Calculated properties

According to ωB97M-V//r2SCAN+rVV10 with a CCSD(T) cluster correction, the etch step (*Si)SiF3 → *SiF + SiF2(g) (SiF2 leaving; once the site has reacted with 2 F2) on Si(100)-(2×1), with one F on each dimer atom (1.18 nm² cell) (remark: r2SCAN+rVV10 missed its lab check on barriers) has a backward barrier from the adsorbed product state of 0.30 eV. According to rev-vdW-DF2//r2SCAN+rVV10, the reaction Pt(MeCp)Me3 → Pt(MeCp)Me2* + Me* (dissociative adsorption) on bare Al(111) (1.10 nm² cell) (remark: r2SCAN+rVV10 missed its lab check on barriers; a barrierless path may exist; a higher saddle may lie on the way; a lower path may exist; other bonds change too) has an activation energy for the back reaction of 2.06 eV. At the rev-vdW-DF2//r2SCAN+rVV10 level, the etch step *OH + *OH → *O + H2O(g) (H2O forming from OH and a neighbouring OH; once the site has reacted with 2 HF) on RuO2(110) at zero adsorbate coverage (A = 1.18 nm² per surface cell) (remark: not checked against measurements; its electronic state is in doubt; other bonds change too; r2SCAN+rVV10's magnetism here may be an artefact; the initial surface may have a lower form) shows a backward barrier from the adsorbed product state of 1.27 eV. According to r2SCAN+rVV10, the reaction Ga(C2H5)3(g) + H* → Ga(C2H5)2* + C2H6(g) (exchange with a surface group; the molecule's C atom bonds to the surface group's H atom, and the rest of the molecule stays on the surface) at a surface N adatom on H-covered AlN(0001)-(2×2) surface with N adatoms (lateral cell area of 1.00 nm²) (remark: not checked against measurements; a higher saddle may lie on the way; a lower path may exist; the saddle covers only a later part of the step; the saddle covers only part of the step) has a backward barrier from the adsorbed products of 0.71 eV. At the HISS level, an interface-adjacent O vacancy in the Al2O3/4H-SiC(0001) heterostructure (5.4 Å into the amorphous Al2O3 from interface 1, the Si face, (0001), of 4H-SiC against Al2O3, total charge +1, reaction: H in the O vacancy → the vacancy + H on a nearby anion) (remark: one path at one site in one model; the products have a lower arrangement; not checked against measurements) shows a barrier height for the reverse reaction of 1.50 eV and a reaction energy, ΔE of 1.04 eV. At the ωB97M-V//r2SCAN+rVV10 level, the etch step *Ga + *OH + HBr(g) → *Ga-Br + H2O(g) (HBr turning OH into H2O) on GaN (0001) face bearing H2O on one in four first-layer Ga atoms and OH on all the others (A = 1.05 nm² per surface cell) (remark: not checked against measurements; a higher saddle may lie on the way; other bonds change too; the polar slab has an unscreened field; the saddle covers only a later part of the step; the saddle covers only part of the step; the saddle may be that of another motion; the surface is metastable, as it has a lower form) shows a backward barrier from the adsorbed product state of 0.11 eV. At the r2SCAN+rVV10 level, oxygen vacancy near the Al2O3/Al0.25Ga0.75N(0001) interface (1.1 Å into the amorphous Al2O3 from interface 1, the Ga face, (0001), of Al0.25Ga0.75N against Al2O3, total charge 0, reaction: the O vacancy + H2 → 2 H on its cations) (remark: one path at one site in one model; a doubtful saddle; no saddle lies above both ends; not checked against measurements) shows a barrier height for the reverse reaction of 2.13 eV. At the RPBE//r2SCAN+rVV10 level, the reaction Ge (second layer) + Si (top layer) → Ge (top layer) + Si (second layer) (direct exchange between the top two layers; the two bonded atoms swap places directly, with no adatom or vacancy to help) on clean Si(001)-2×1, strained by +3.0% in its plane (2.51 nm² cell) (remark: not checked against measurements; a bare dimer is flat rather than buckled in some state; a higher saddle may lie on the way; a structure isn't fully relaxed; on this stretched face a flat dimer may be lower; other bonds change too) shows a back-reaction barrier (largest minimum-to-saddle climb) of 1.84 eV. According to rev-vdW-DF2//r2SCAN+rVV10, the reaction O-H* + O-Sn(NMe2)3* → (O)2Sn(NMe2)2* + HNMe2 (later ligand exchange; following O-H* + Sn(NMe2)4 → O-Sn(NMe2)3* + HNMe2; the grafted Sn is bonded to one O of the surface) on bixbyite In2O3(111) with a bridging hydroxyl coverage of 3.4 OH/nm² (lateral cell area of 1.78 nm²) (remark: r2SCAN+rVV10 missed its lab check on barriers; a higher saddle may lie on the way; the saddle covers only a later part of the step; the saddle covers only part of the step) has a backward barrier from the adsorbed products of -0.01 eV. At the HSE06 level, a dangling bond on a Ga atom back-bonded to two As and one O, near the interface between Al2O3 and GaAs(001) terminated by Ga (0.8 Å into the GaAs from interface 1, the upper cation-terminated (001) face of GaAs against Al2O3, total charge 0, reaction: among the atoms of Ga-H + H′2, a step that breaks Al-H and H-H and forms Ga-H and H-H) (remark: one path at one site in one model; a more direct path may be much lower; a doubtful saddle; no saddle lies above both ends; not checked against measurements) shows a barrier height for the reverse reaction of 0.95 eV. At the HISS level, a Ge-centred dangling bond with Si₂Ge back-bonds near the SiO2/Si0.5Ge0.5(001) interface with Si0.5Ge0.5 at its own relaxed lattice constant (0.5 Å into the Si0.5Ge0.5 from interface 2, total charge 0, reaction: Ge-H + HCl → Ge-Cl + H2) (remark: one path at one site in one model; not checked against measurements) shows a barrier height for the reverse reaction of 1.22 eV.